Simulation summary

According to HSE06, RuIn3 (P4_2/mnm) has a formation energy of -0.29 eV per atom.